Calculated properties

Task: estimate the hybrid DFT (HSE06) result for Hg2S6SeTeZn6 (Pm) (remark: doubtful: it includes the strain energy of another functional's geometry).
Answer: energy of mixing from HgZn3S3Te and HgZn3S3Se in the R3m structure 1.571 meV/atom